According to r²SCAN, Y(Ti) in Ti3Se4 (space group No. 176) (1 in 12) has an electronic density of states near the Fermi level (within about 0.4 eV) of 0.640 states/eV per atom. According to PBEsol, Rh(Co) (next to 6 Co, 3 Ni and 3 Pd) in Co2Pd2Ni3 (space group No. 160) (25% Rh) (remark: doubtful) has an electronic density of states near the Fermi level (within about 0.4 eV) of 1.397 states/eV per atom. According to r²SCAN, Ru3Rh2CoAl6 (space group C2/m) (remark: doubtful: the average over energy may be far from the value at the Fermi level itself, and can even change the other way) has an electronic density of states near the Fermi level (within about 0.4 eV) of 0.371 states/eV per atom. According to MS-PBEl, TaMoN (space group No. 129) has an electronic density of states near the Fermi level (within about 0.4 eV) of 0.267 states/eV per atom. At the r²SCAN level, Sn(In) (site 1 of 2) in In3Te4 (space group No. 166) (1 in 12) (remark: doubtful) shows an electronic density of states near the Fermi level (within about 0.4 eV) of 0.213 states/eV per atom. At the r2SCAN+SOC level, Cu3SbSe4 (space group No. 215) shows an electronic density of states near the Fermi level (within about 0.4 eV) of 0.396 states/eV per atom. At the PBEsol level, neutral Mo(Ta) (next to 1 Mo, 3 Ta and 4 W) in Ta3W4Mo2 (space group No. 164) (36-atom cell) shows an electronic density of states near the Fermi level (within about 0.4 eV) of 0.469 states/eV per atom. According to optB88-vdW, ZrTi2N4 (space group No. 63) has an electronic density of states near the Fermi level (within about 0.4 eV) of 0.096 states/eV per atom. At the HSE06 level, Al(Mg) (site 1 of 2) in Mg2La (space group No. 194) (1 in 24) shows an electronic density of states near the Fermi level (within about 0.4 eV) of 0.809 states/eV per atom. According to HISS, neutral Hf(Ru) in HfRu2FeC (space group No. 123) (30-atom cell) has an electronic density of states near the Fermi level (within about 0.4 eV) of 0.164 states/eV per atom. According to r2SCAN+SOC, Ge(Sn) (site 1 of 3) in Zn3Al2Sn3N8 (space group No. 6) (1 in 6) has an electronic density of states near the Fermi level (within about 0.4 eV) of 0.107 states/eV per atom. At the PBEsol level, Mg5Si3 (space group No. 69) shows an electronic density of states near the Fermi level (within about 0.4 eV) of 0.350 states/eV per atom. At the r2SCAN+rVV10 level, neutral Fe(Cu) in FePt6Cu (space group No. 225) (32-atom cell) (remark: not the ground state) shows an electronic density of states near the Fermi level (within about 0.4 eV) of 0.754 states/eV per atom, a spin polarization near the Fermi level of -10.25 % and a largest on-site spin moment of 3.585 μB. At the HSE06 level, Ta(Pt) (4-fold site) in Pt2Si (space group No. 157) (1 in 18) shows an electronic density of states near the Fermi level (within about 0.4 eV) of 0.239 states/eV per atom. At the r2SCAN+D3(BJ) level, Ca2Pt3PdZn4 (space group No. 115) shows an electronic density of states near the Fermi level (within about 0.4 eV) of 0.299 states/eV per atom. At the HSE06 level, neutral V(In) in Ca3PdIn3Ge2 (space group No. 157) (27-atom cell) shows an electronic density of states near the Fermi level (within about 0.4 eV) of 0.332 states/eV per atom.